- unmodified WO3(001) in the monoclinic phase, ordered monolayer of the amine C4H11N (R-NH2 → RNH2*, R = butyl), molecular coverage 3.69 nm⁻², 2 per periodic cell: BEEF-vdW on rev-vdW-DF2 geometries (remark: not checked against measurements) grafting energy per molecule from the vapour onto the ungrafted surface (favourable when negative) -1.36 eV
- clean Cu(100) single-crystal surface, ordered monolayer of the phosphonic acid C2H7O3P (R-PO(OH)2 → RPO3H* + ½ H2, R = ethyl), molecular coverage 3.94 nm⁻², 1 per periodic cell: rev-vdW-DF2 (remark: not checked against measurements) grafting energy per molecule from the vapour onto the ungrafted surface (favourable when negative) -1.74 eV, reaction energy per unit area relative to the uncoated surface and gas-phase molecules (negative = favorable) -6.9 eV/nm², WF of the uncoated surface 4.81 eV
- clean W(110) single-crystal surface, ordered monolayer of the alkyne C6H10 (R-C≡CH → RCC* + ½ H2, R = butyl), molecular coverage 4.72 nm⁻², 1 per periodic cell: r2SCAN+rVV10 on rev-vdW-DF2 geometries (remark: not checked against measurements) grafting energy per molecule from the vapour onto the ungrafted surface (favourable when negative) -4.24 eV, WF of the uncoated surface 5.02 eV
- unmodified HfO2(-111) in the monoclinic phase, ordered monolayer of the phosphonic acid C18H39O3P (R-PO(OH)2 → RPO3H* + H*, R = octadecyl, H* on a surface anion), molecular coverage 2.29 nm⁻², 1 per periodic cell: optB88-vdW on rev-vdW-DF2 geometries (remark: not checked against measurements; protons moved, so the layer isn't quite the equation's product) grafting energy per molecule from the vapour onto the ungrafted surface (favourable when negative) -5.62 eV
- pristine α-Al2O3(0001), ordered monolayer of the amine C4H11N (R-NH2 → RNH2*, R = butyl), molecular coverage 2.56 nm⁻², 1 per periodic cell: BEEF-vdW on rev-vdW-DF2 geometries (remark: not checked against measurements) grafting energy per molecule from the vapour onto the ungrafted surface (favourable when negative) -1.88 eV
- clean Mo(110) single-crystal surface, ordered monolayer of the sulfonic acid C4H10O3S (R-SO3H → RSO3* + ½ H2, R = butyl), molecular coverage 3.58 nm⁻², 1 per periodic cell: r2SCAN+rVV10 on rev-vdW-DF2 geometries (remark: not checked against measurements) grafting energy per molecule from the vapour onto the ungrafted surface (favourable when negative) -2.96 eV, WF of the uncoated surface 4.76 eV